Calculated properties

HSE06 on r2SCAN geometries gives a Zn atom (bonded to 4 O; 3.24 Å from the defect) at an O vacancy holding two H (charge 0; as two H on metals; the missing O was bonded to 2 In, 1 Ga and 1 Zn; nearest metals In at 2.0 Å, Ga at 2.3 Å, In at 2.5 Å, Zn at 2.5 Å and Zn at 3.4 Å) in amorphous InGaZnO4 of low density (4.75 g/cm³) (remark: such values missed their lab check; a learned potential made the glass) a ⁶⁷Zn quadrupolar coupling constant C_Q of -19.4 MHz.

r2SCAN+rVV10//rev-vdW-DF2 gives the reaction Ru(EtCp)(dmpd)* → Ru(cyclo[C(CHCH3)CHCHCHCH])(dmpd)* + H* on Ru(0001) precovered with 0.6 dmpd per nm² (1.59 nm² cell, dmpd: 2,4-dimethylpentadienyl) (remark: the same calculation in rev-vdW-DF2 missed its lab check on clean surfaces' barriers; it binds differently on the clean surface) a transition-state destabilisation relative to the clean surface, both energies referenced to the gas (positive = less stable) of 0.30 eV.

r2SCAN+rVV10 gives a freestanding (101)-oriented Hf$_{0.5}$Zr$_{0.5}$O$_{2}$ thin film 8 cation layers thick, cut from the ferroelectric orthorhombic Pca2_1 phase (polar axis c, Hf and Zr in alternate planes, with 1 × (O²⁻ added on the positive face and O²⁻ taken off on the negative face) per 37 Å² cell) (remark: the same calculation in HSE06 missed its lab check; it may have no barrier to the lower form; only metastable; the k-mesh can miss a band edge) an IE from the bulk valence band edge (P⁺ face) of 7.54 eV and an ionization energy from the bulk VBM at the negative polar surface of 5.10 eV.

PBEsol + non-self-consistent spin-orbit coupling on rescaled r2SCAN geometries predicts that a freestanding 1.33-nm-thick (100)-oriented thin film of Rh [Fm-3m] (7 ML, T = 300 K, I ∥ [011]) (remark: not checked against measurements) has a Sharvin conductance per unit width of 28.9 G₀/nm, a ballistic conductance normalised to cross-sectional area of 1.69 ×10¹⁵ S/m², a specific ballistic conductance (G/A) divided by its bulk value of 0.740 and a relative conductivity σ/σ$_{bulk}$ (constant-τ approximation, same τ for both) of 0.578.